Simulation summary

In experiments on PbMoO4 (tetragonal 4/m, I41/a), the density is 6.95 g/cm³ (single crystal). With r2SCAN, we obtain for lead molybdate (PbMoO4) (Cmcm) a ρ of 5.98 g/cm3, a signed distance to the hull of all other phases (positive above) of 58 meV atom⁻¹ and a cohesive energy (E_coh) of 5.22 eV per atom.